First-principles data

Lu7Bi8AlO32 (lutetium bismuth aluminum oxide) (C2), (1-11) face / r2SCAN (remark: may be polar) / E_surf 1.18 J/m²
Mg6AgIn3 (P21/m), (31-1) surface / r2SCAN / E_surf 0.54 J/m²
Cs3ZnBr5 (cesium zinc bromide) (I4/mcm), (211) face / r2SCAN+rVV10 / E_surf 0.26 J/m²
NiPdTe (P4/nmm), (100) surface, no spin / r2SCAN / E_surf 0.42 J/m²